Co monomer on Cu(100) with a quarter of the first-layer atoms replaced by Ge by transition-state theory on PBEsol with r²SCAN+rVV10's prefactor (remark: not checked against measurements; the adatom is metastable, as it's lower once it enters or rearranges the surface; the added element's arrangement is assumed; the prefactor is assumed, and may be tenfold off) -> single-path rate of place exchange between adatom and surface atom at 25 °C 1.6e+09 s⁻¹, single-path rate of place exchange between adatom and surface atom at 100 °C 7.8e+09 s⁻¹, single-path rate of place exchange between adatom and surface atom at 250 °C 4.8e+10 s⁻¹, single-path rate of place exchange between adatom and surface atom at 400 °C 1.3e+11 s⁻¹
a single Nb adatom on Al(111) by transition-state theory on RPBE with r²SCAN+rVV10's prefactor (remark: the same calculation in r2SCAN+rVV10 missed its lab check on barriers; functionals disagree on its spin; the prefactor is assumed, and may be tenfold off) -> single-path rate of place exchange between adatom and surface atom at 25 °C 190000 s⁻¹, single-path rate of place exchange between adatom and surface atom at 100 °C 5.2e+06 s⁻¹, single-path rate of place exchange between adatom and surface atom at 250 °C 2.2e+08 s⁻¹, single-path rate of place exchange between adatom and surface atom at 400 °C 1.8e+09 s⁻¹
a single Cu adatom on Zn(0001) by transition-state theory on r²SCAN+rVV10 (remark: this method missed its lab check on barriers; a lower route may have been missed; the prefactor is assumed, and may be tenfold off) -> single-path rate of place exchange between adatom and surface atom at 25 °C 44000 s⁻¹, single-path rate of place exchange between adatom and surface atom at 100 °C 1.5e+06 s⁻¹, single-path rate of place exchange between adatom and surface atom at 250 °C 9e+07 s⁻¹, single-path rate of place exchange between adatom and surface atom at 400 °C 8.5e+08 s⁻¹
isolated Ti adatom on Rh(110) by transition-state theory on RPBE with PBEsol's prefactor (remark: the same calculation in r2SCAN+rVV10 missed its lab check on barriers; the adatom is metastable, as it's lower once it enters or rearranges the surface; the prefactor is assumed, and may be tenfold off) -> single-path rate of place exchange between adatom and surface atom at 25 °C 2e+08 s⁻¹, single-path rate of place exchange between adatom and surface atom at 100 °C 1.2e+09 s⁻¹, single-path rate of place exchange between adatom and surface atom at 250 °C 9.4e+09 s⁻¹, single-path rate of place exchange between adatom and surface atom at 400 °C 2.9e+10 s⁻¹
a single W adatom on W(110) with Ag in a quarter of its top layer by transition-state theory on RPBE (remark: not checked against measurements; the added element's arrangement is assumed; the prefactor is assumed, and may be tenfold off) -> single-path rate of place exchange between adatom and surface atom at 25 °C 4.8e-15 s⁻¹, single-path rate of place exchange between adatom and surface atom at 100 °C 1.7e-09 s⁻¹, single-path rate of place exchange between adatom and surface atom at 250 °C 0.0038 s⁻¹, single-path rate of place exchange between adatom and surface atom at 400 °C 14 s⁻¹
isolated Sn adatom on Pd(100) by transition-state theory on RPBE with PBEsol's prefactor (remark: the same calculation in r2SCAN+rVV10 missed its lab check on barriers; the program warned about an electronic state; the slab's magnetism may be an artefact; the prefactor is assumed, and may be tenfold off) -> single-path rate of place exchange between adatom and surface atom at 25 °C 2.7 s⁻¹, single-path rate of place exchange between adatom and surface atom at 100 °C 730 s⁻¹, single-path rate of place exchange between adatom and surface atom at 250 °C 420000 s⁻¹, single-path rate of place exchange between adatom and surface atom at 400 °C 1.4e+07 s⁻¹
isolated Al adatom on Ir(100) by transition-state theory on PBEsol with r²SCAN+rVV10's prefactor (remark: the same calculation in r2SCAN+rVV10 missed its lab check on barriers; the prefactor is assumed, and may be tenfold off) -> single-path rate of place exchange between adatom and surface atom at 25 °C 4.2e-16 s⁻¹, single-path rate of place exchange between adatom and surface atom at 100 °C 2e-10 s⁻¹, single-path rate of place exchange between adatom and surface atom at 250 °C 0.00062 s⁻¹, single-path rate of place exchange between adatom and surface atom at 400 °C 2.5 s⁻¹
isolated Mg adatom on Au(111) by transition-state theory on PBEsol with r²SCAN+rVV10's prefactor (remark: the same calculation in r2SCAN+rVV10 missed its lab check on barriers; the prefactor is assumed, and may be tenfold off) -> single-path rate of place exchange between adatom and surface atom at 25 °C 0.15 s⁻¹, single-path rate of place exchange between adatom and surface atom at 100 °C 70 s⁻¹, single-path rate of place exchange between adatom and surface atom at 250 °C 78000 s⁻¹, single-path rate of place exchange between adatom and surface atom at 400 °C 3.8e+06 s⁻¹
a single Si adatom on Ag(100) by transition-state theory on RPBE with r²SCAN+rVV10's prefactor (remark: the same calculation in r2SCAN+rVV10 missed its lab check on barriers; the prefactor is assumed, and may be tenfold off) -> single-path rate of place exchange between adatom and surface atom at 25 °C 2.1e+08 s⁻¹, single-path rate of place exchange between adatom and surface atom at 100 °C 1.6e+09 s⁻¹, single-path rate of place exchange between adatom and surface atom at 250 °C 1.6e+10 s⁻¹, single-path rate of place exchange between adatom and surface atom at 400 °C 6e+10 s⁻¹
W monomer on Mo(110) with a quarter of the first-layer atoms replaced by Au by transition-state theory on r²SCAN+rVV10 (remark: not checked against measurements; the adatom is metastable, as it's lower once it enters or rearranges the surface; the added element's arrangement is assumed; the prefactor is assumed, and may be tenfold off) -> single-path rate of place exchange between adatom and surface atom at 25 °C 0.00067 s⁻¹, single-path rate of place exchange between adatom and surface atom at 100 °C 0.89 s⁻¹, single-path rate of place exchange between adatom and surface atom at 250 °C 3200 s⁻¹, single-path rate of place exchange between adatom and surface atom at 400 °C 300000 s⁻¹